Formula & Symmetry & System & Method & Calculated band gap E$_g$ [eV] & lab value \\
\hline
ILi$_2$LuO$_6$ & R$\bar{3}$, No. 148 & pressure: 8 GPa & HSE & 5.2 & - \\
B$_2$Rh & Pmmn, No. 59 & - & rSCAN & 0.0 & - \\
SnPtS2Se2 & P-6m2 & - & HSE & 0.0 & - \\
Al$_4$N$_3$Sb & Cm, No. 8 & - & HISS & 0.0 & - \\
AgBiSe$_3$Sr & Cmcm, No. 63 & - & HSE & 1.8 & - \\
CdHgSTe & Pmm2, No. 25 & - & GAM & 0.0 & - \\
ordered Sr$_5$Mg$_{0.5}$Cd$_{0.5}$ & I4/mmm, No. 139 & constrained to the Ca$_{10}$MgCd lattice & r²SCAN & 0.0 & - \\
GeZn$_5$ & C2/m, No. 12 & constrained to the Pd$_5$Ge lattice & HSE & 0.0 & - \\
ZrSnSSe3 & Cm & - & B1WC & 1.2 & - \\
Ge4As7N & R3 & - & vdW-DF2 & 0.0 & - \\
CuAu-ordered In$_{0.5}$Ga$_{0.5}$Sb & P$\bar{4}$m2, No. 115 & (1+1) SL & PBE0 & 0.9 & In0.5Ga0.5Sb (alloy, F-43m): band gap = 0.43 eV \\
O$_7$Si$_2$Y$_2$ & Fd$\bar{3}$m, No. 227 & - & r2SCAN+rVV10 & 5.5 & - \\
Bi$_2$CoO$_6$ & P$\bar{3}$1m, No. 162 & - & LDA+U & 0.0 & - \\
Br$_2$CdF$_2$Rb$_2$ & I4/mmm, No. 139 & constrained to the Rb$_2$CdF$_2$Cl$_2$ lattice & BEEF-vdW & 3.2 & - \\
AuCaSi & P$\bar{6}$m2, No. 187 & constrained to the SrAuSi lattice & HSEsol & 0.0 & - \\
BaGa$_2$O$_4$ & C2, No. 5 & - & HSE & 4.9 & - \\